Q: What does PBEsol give for Ni9Os2As in P4/mmm?
A: The ρ_calc is 12.10 g cm⁻³, the mean nearest-neighbour (NN) spacing is 2.507 Å, the a-axis lattice constant is 3.546 Å, the lattice parameter c is 10.73 Å and the mean distance d_avg of the 12 nearest atoms from the Os site is 2.513 Å.

Q: What does r²SCAN give for Ni4In3 in I4/mmm?
A: The ρ_calc is 9.052 g cm⁻³, the mean nearest-neighbour (NN) spacing is 2.575 Å, the a-axis lattice constant is 3.094 Å, the lattice parameter c is 22.20 Å and the mean distance d_avg of the 10 nearest atoms from the Ni site is 2.646 Å.

Task: estimate the HSE06 result for CrTlCs2F6 in Fm-3m.
Answer: ρ_calc 5.314 g cm⁻³, mean nearest-neighbour (NN) spacing 2.275 Å, a-axis lattice constant 9.264 Å and mean distance d_avg of the 6 nearest atoms from the Tl site 2.712 Å

Q: What does r²SCAN give for Ta4BC in P4/mbm?
A: The ρ_calc is 15.60 g cm⁻³, the mean nearest-neighbour (NN) spacing is 2.372 Å, the a-axis lattice constant is 5.665 Å, the lattice parameter c is 9.905 Å and the mean distance between the Ta site and its first-shell neighbors is 2.752 Å.

Task: estimate the HSE06 result for AgKGe2H6 in Pm.
Answer: ρ_calc 2.628 g cm⁻³, mean nearest-neighbour (NN) spacing 1.749 Å, a-axis lattice constant 5.178 Å, unit cell dimension b 5.599 Å, lattice parameter c 6.954 Å and interaxial angle β in the conventional cell 110.8 degrees

Task: estimate the r²SCAN result for GaHf4GeB2 in P-6m2.
Answer: ρ_calc 10.56 g cm⁻³, mean nearest-neighbour (NN) spacing 2.492 Å, a-axis lattice constant 3.393 Å, lattice parameter c 13.85 Å and mean distance d_avg of the 6 nearest atoms from the B site 2.350 Å

Task: estimate the r²SCAN result for TaHfScO6 in P-31c.
Answer: ρ_calc 7.644 g cm⁻³, mean nearest-neighbour (NN) spacing 2.022 Å, a-axis lattice constant 5.267 Å, lattice parameter c 9.050 Å and mean distance d_avg of the 6 nearest atoms from the Hf site 2.072 Å

Q: What does PBEsol give for PbSr2Sb2 in Cmc21?
A: The ρ_calc is 6.070 g cm⁻³, the mean nearest-neighbour (NN) spacing is 3.131 Å, the a-axis lattice constant is 4.686 Å, the unit cell dimension b is 20.66 Å, the lattice parameter c is 7.075 Å and the mean distance d_avg of the 4 nearest atoms from the Pb site is 3.110 Å.

Q: What does r²SCAN give for InBAs2 in P3m1?
A: The ρ_calc is 5.537 g cm⁻³, the mean nearest-neighbour (NN) spacing is 2.276 Å, the a-axis lattice constant is 3.815 Å, the lattice parameter c is 13.11 Å and the mean distance between the As site and its first-shell neighbors is 2.340 Å.

Q: What does r²SCAN give for Pb6Mg4Se4TeS5 in Pm?
A: The ρ_calc is 6.421 g cm⁻³, the mean nearest-neighbour (NN) spacing is 2.815 Å, the a-axis lattice constant is 7.212 Å, the unit cell dimension b is 4.084 Å, the lattice parameter c is 17.26 Å and the interaxial angle β in the conventional cell is 98.46 degrees.

Q: What does r²SCAN give for cubic molybdenum monocarbide in Fm-3m?
A: The ρ_calc is 8.626 g cm⁻³, the mean nearest-neighbour (NN) spacing is 2.182 Å, the a-axis lattice constant is 4.364 Å and the minimum distance from Mo to any other atom is 2.182 Å.
Experimentally, MoC (Fm-3m) has a density of 9.15 g/cm³ (fcc) and a = 4.28 Å (α, cubic).

Q: What does r²SCAN give for Pd6AlTe in P4/mmm?
A: The ρ_calc is 10.55 g cm⁻³, the mean nearest-neighbour (NN) spacing is 2.744 Å, the a-axis lattice constant is 3.966 Å, the lattice parameter c is 7.936 Å and the mean distance d_avg of the 12 nearest atoms from the Al site is 2.751 Å.

Q: What does r²SCAN give for Ni7PtCoMn3 in Pmm2?
A: The ρ_calc is 9.788 g cm⁻³, the mean nearest-neighbour (NN) spacing is 2.508 Å, the a-axis lattice constant is 3.584 Å, the unit cell dimension b is 3.635 Å, the lattice parameter c is 10.81 Å and the mean distance d_avg of the 12 nearest atoms from the Mn site is 2.551 Å.

Task: estimate the HSE06 result for In4Al3N7 in R3m.
Answer: ρ_calc 7.115 g cm⁻³, mean nearest-neighbour (NN) spacing 2.173 Å, a-axis lattice constant 3.098 Å, lattice parameter c 53.76 Å and mean distance d_avg of the 6 nearest atoms from the In site 2.272 Å

Task: estimate the r²SCAN result for Ti2Pb2O5 in Pmmm.
Answer: ρ_calc 8.046 g cm⁻³, mean nearest-neighbour (NN) spacing 2.135 Å, a-axis lattice constant 3.941 Å, unit cell dimension b 3.952 Å, lattice parameter c 7.819 Å and mean distance d_avg of the 10 nearest atoms from the Pb site 2.784 Å

Task: estimate the r²SCAN+rVV10 result for Ge4TeF6 in R3.
Answer: ρ_calc 4.248 g cm⁻³, mean nearest-neighbour (NN) spacing 1.967 Å, a-axis lattice constant 8.651 Å, lattice parameter c 9.628 Å and mean distance d_avg of the 3 nearest atoms from the Te site 2.851 Å

Q: What does PBEsol give for Cu3FeC6N6 in P-31m?
A: The ρ_calc is 2.600 g cm⁻³, the mean nearest-neighbour (NN) spacing is 1.331 Å, the shortest Fe–neighbor distance in the first coordination shell is 1.858 Å and the longest Fe bond length in the first coordination shell is 1.858 Å.

Task: estimate the HSE06+D3 result for Sc4S2TeSeCl4 in Cm.
Answer: ρ_calc 3.198 g cm⁻³, mean nearest-neighbour (NN) spacing 2.594 Å, a-axis lattice constant 25.73 Å, unit cell dimension b 3.779 Å, lattice parameter c 6.538 Å and interaxial angle β in the conventional cell 104.7 degrees

Task: estimate the r²SCAN result for SnInCu2Ni2 in P-6m2.
Answer: ρ_calc 9.309 g cm⁻³, mean nearest-neighbour (NN) spacing 2.537 Å, a-axis lattice constant 4.334 Å, lattice parameter c 5.241 Å and mean distance d_avg of the 11 nearest atoms from the Sn site 2.702 Å

Q: What does PBEsol give for CuAg2PS4 in I-42m?
A: The ρ_calc is 4.691 g cm⁻³, the mean nearest-neighbour (NN) spacing is 2.216 Å, the a-axis lattice constant is 5.194 Å, the lattice parameter c is 11.51 Å and the mean distance d_avg of the 4 nearest atoms from the Ag site is 2.488 Å.

Q: What does PBEsol give for Ag11Mn3 in C2/m?
A: The ρ_calc is 9.936 g cm⁻³, the mean nearest-neighbour (NN) spacing is 2.809 Å, the a-axis lattice constant is 9.042 Å, the unit cell dimension b is 3.973 Å, the lattice parameter c is 12.69 Å and the interaxial angle β in the conventional cell is 97.67 degrees.

Task: estimate the r²SCAN result for Ni3Nb in P63/mmc.
Answer: ρ_calc 9.282 g cm⁻³, mean nearest-neighbour (NN) spacing 2.498 Å, a-axis lattice constant 5.091 Å, lattice parameter c 4.288 Å and minimum distance from Ni to any other atom 2.482 Å

Task: estimate the PBEsol result for Pu2Ir in P-62m.
Answer: ρ_calc 16.99 g cm⁻³, mean nearest-neighbour (NN) spacing 2.885 Å, a-axis lattice constant 7.465 Å and lattice parameter c 4.134 Å

Q: What does r²SCAN give for Ga2AuRhLa in P4/nmm?
A: The ρ_calc is 9.629 g cm⁻³ and the mean nearest-neighbour (NN) spacing is 2.677 Å.

Task: estimate the PBEsol result for Ag3K2FrSb2 in R-3m.
Answer: ρ_calc 5.666 g cm⁻³, mean nearest-neighbour (NN) spacing 3.080 Å, a-axis lattice constant 6.215 Å, lattice parameter c 22.83 Å and mean distance d_avg of the 14 nearest atoms from the K site 3.746 Å

Q: What does r²SCAN give for ScY2LaP4 in Imma (Imma atomic arrangement with 62% mixed pairs)?
A: The ρ_calc is 4.328 g cm⁻³, the mean nearest-neighbour (NN) spacing is 2.828 Å, the a-axis lattice constant is 8.078 Å, the unit cell dimension b is 11.41 Å and the lattice parameter c is 8.082 Å.

Task: estimate the r²SCAN result for Zn5Te2SSe2 in P1 (P1 order with 39% unlike pairs).
Answer: ρ_calc 5.294 g cm⁻³, mean nearest-neighbour (NN) spacing 2.438 Å, a-axis lattice constant 7.081 Å, unit cell dimension b 7.090 Å and lattice parameter c 10.82 Å

Task: estimate the r²SCAN result for AlNi3WMo2Ge2 in Pm.
Answer: ρ_calc 9.990 g cm⁻³, mean nearest-neighbour (NN) spacing 2.418 Å, a-axis lattice constant 6.117 Å, unit cell dimension b 3.710 Å, lattice parameter c 6.121 Å and interaxial angle β in the conventional cell 120.0 degrees

Q: What does HSE06 give for Hg2CdMgSe4 in R3m (R3m atomic arrangement with 10% mixed pairs)?
A: The ρ_calc is 6.203 g cm⁻³, the mean nearest-neighbour (NN) spacing is 2.635 Å, the a-axis lattice constant is 4.329 Å and the lattice parameter c is 84.49 Å.

Task: estimate the r²SCAN result for Sn3C4 in C2/m.
Answer: ρ_calc 6.480 g cm⁻³, mean nearest-neighbour (NN) spacing 1.809 Å, a-axis lattice constant 15.09 Å, unit cell dimension b 3.467 Å, lattice parameter c 8.576 Å and interaxial angle β in the conventional cell 112.6 degrees

Q: What does r²SCAN give for SrBaHf2O6 in P4/mmm?
A: The ρ_calc is 7.965 g cm⁻³, the mean nearest-neighbour (NN) spacing is 2.229 Å, the a-axis lattice constant is 4.134 Å, the lattice parameter c is 8.268 Å and the mean distance d_avg of the 12 nearest atoms from the Ba site is 2.948 Å.

Task: estimate the PBEsol result for ZnIr4Sc3 in R-3m.
Answer: ρ_calc 13.01 g cm⁻³, mean nearest-neighbour (NN) spacing 2.670 Å, a-axis lattice constant 4.443 Å and mean distance between the Ir site and its first-shell neighbors 2.834 Å